Simulation summary

m-HfO$_2$, W$_\text{Hf}$, charge 0, spin 1, about C1 symmetry, nucleus: Hf with 7 O at 2.04 to 2.25 Å, 3.4 Å from the atom with the most spin / r2SCAN on HSE06 geometries (remark: hardly checked against measurements for such a metal; the isotropic part lacks core polarization) / isotropic hyperfine coupling constant of ¹⁷⁷Hf 6.03 MHz / dipolar ¹⁷⁷Hf hyperfine coupling constant T (A∥ = a$_{iso}$ + 2T) 0.20 MHz